First-principles data

We ran r2SCAN meta-GGA on Bi2TeO6 in Aea2 and found that its reciprocal of the direction-averaged inverse hole effective mass is 2.853 mₑ. We ran DFT (PBEsol) on LaRuGe₂ in No. 11 and found that its cell length a is 4.533 Å, its b is 4.338 Å, its cell parameter along the c axis is 8.459 Å, its mass density is 7.926 g cm⁻³, its mean nearest-neighbour (NN) spacing is 2.572 Å and its β angle of the conventional unit cell is 104.0 °. We ran PET-OMat-S (machine-learned potential) on V₃MoCo₃Al in No. 187 and found that its average volume per atom is 13 Å³/atom. We ran EAM (force field) on Co₂TiCu₂ in No. 166 (remark: without LO-TO splitting) and found that its highest phonon wavenumber at q = 0 (without LO–TO splitting) is 310 1/cm. We ran GW (G0W0@r2SCAN) on Y4Hf3Zr3O18 in Cm and found that its calculated band gap is 4.5 eV. We ran MACE-MPA-0 (machine-learned potential) on LaIrAs in No. 109 and found that its average volume per atom is 22 Å³/atom. When Pt₄NiGa in No. 65 (ISPIN = 1) is calculated with DFT (PBEsol), the electronic density of states near the Fermi level (within about 0.4 eV) is 0.897 states/eV per atom and the ΔE relative to the ferromagnetic (FM) start is 6.71 meV per Ni atom. When NaTlIn₂ICl₃ in No. 6 is calculated with PET-OMat-S (machine-learned potential) (remark: without LO-TO splitting), the highest phonon wavenumber at q = 0 (without LO–TO splitting) is 190 1/cm. When BaAg2SnSe3Te in P1 (-2% biaxial strain in the (001) plane) is calculated with r2SCAN meta-GGA, the cell length a is 6.601 Å, the b is 6.628 Å, the cell parameter along the c axis is 6.900 Å, the mass density is 5.912 g cm⁻³, the mean nearest-neighbour (NN) spacing is 2.671 Å and the shortest bond length from Te to its first coordination sphere is 2.674 Å. We ran DFT (PBEsol) on SrAsH in No. 160 ((0001) in-plane biaxial strain of +1.5%) and found that its average volume per atom is 22 Å³/atom. When PtZrMoSe₆ in No. 156 is calculated with r2SCAN+rVV10, the calculated band gap is 0.0 eV. When Ti₂CuAl₃ in No. 194 ([112̄0], [0001] shear strain component = +2.4%) is calculated with DFT (PBEsol), the magnetic moment per atom is 0.1 μ_B/atom. When Ti₅Ga₂N₃ in No. 166 (under 4 GPa pressure) is calculated with WC, the calculated band gap is 0.0 eV. When Sc₄Pd₂AgIn in No. 166 is calculated with r2SCAN meta-GGA, the electronic density of states near the Fermi level (within about 0.2 eV) is 0.628 states/eV per atom. When ScSeF in Pmmn is calculated with SevenNet-l3i5+D3(BJ) (machine-learned potential), the ΔH_f is -2.6 eV per atom. We ran r2SCAN meta-GGA on In₈Al₂P₈BiSb in No. 6 and found that its calculated band gap is 0.2 eV. We ran BEEF-vdW on BiMoN3 in Ama2 and found that its E_onset (α = 10 μm⁻¹) is 1.400 eV, its reflectance at 589 nm is 39.88 %, its index of refraction at 589 nm is 3.990, its extinction coefficient κ (λ = 589 nm) is 1.283, its index of refraction at 193 nm is 1.828 and its extinction coefficient κ (λ = 193 nm) is 2.160. We ran HSE06 hybrid DFT on Mo₅W₄Al in No. 123 and found that its K_0 is 269 GPa. We ran WC on MnP-type NiSi in Pnma and found that its electronic density of states near the Fermi level (within about 0.2 eV) is 0.278 states/eV per atom. We ran DFT (PBEsol) on Co₈NiAg in No. 156 and found that its average volume per atom is 11 Å³/atom. When MoMnRuZn in No. 216 (with the lattice vectors of MoMnFeZn) is calculated with r2SCAN meta-GGA, the electronic density of states near the Fermi level (within about 0.2 eV) is 0.873 states/eV per atom, the average Fermi velocity is 3.094 10⁵ m/s, the spin polarization around the Fermi energy is 12.97 % and the largest local magnetic moment (spin contribution) is 3.336 Bohr magnetons. We ran MEAM (force field) on CoFe₂Ni₅ in No. 65 and found that its average volume per atom is 11 Å³/atom. When MgMn₃Se₂Te₂ in No. 156 is calculated with PET-OMat-S (machine-learned potential), the K_0 is 42 GPa. We ran HSE06 hybrid DFT on Na₃LiAl₄C₄ in No. 187 and found that its ΔH_f is 0.2 eV per atom.